Computed values

cubic double perovskite Ba2O6ReZn, point defect La_Ba, substituted fraction x = 1/8 | r2SCAN | lattice parameter a: 8.077 Å | average nearest-neighbor distance at the 12-coordinate dopant site: 2.763 Å | volumetric strain based on volume per atom: -0.867 %
CuO4W in P21/c | HSE06 (remark: not the ground state) | lattice parameter a: 5.386 Å | unit cell dimension b: 4.642 Å | length of lattice vector c: 5.590 Å | calculated density: 7.839 g cm⁻³ | mean NN distance: 1.869 Å | conventional-cell β: 109.3 degrees [experiment: CuO4W (P-1): density 7.5 g/cm³ (298 K)]